Crystal & Symmetry & Case & Theory & Remark & Result \\
\hline
B2ScTa & Pmn21, no. 31 & -0.75% biaxial strain in the (010) plane & PET-OMat-S (machine-learned potential) & - & energy relative to the unstrained cell 1.932 meV/atom; mean in-plane stress, positive in tension -3.511 GPa \\
Cu3GaIn2Se6 & P-4m2, no. 115 & -0.5% biaxial strain in the (001) plane & SevenNet-0 (machine-learned potential) & - & energy relative to the unstrained cell 0.210 meV/atom; mean in-plane stress, positive in tension -0.273 GPa \\
ordered Na0.5Li0.5AgIn2S4 & C2, no. 5 & +1.5% biaxial strain in the (001) plane & PBEsol+D3(BJ) & doubtful: it includes the strain energy of another functional's geometry & energy relative to the unstrained cell 4.522 meV/atom \\
Ge2O6SnZr & R3m, no. 160 & +2% biaxial strain in the (10-10) plane, other dimensions held & PBEsol & - & energy relative to the unstrained cell 8.089 meV/atom; mean in-plane stress, positive in tension 4.745 GPa \\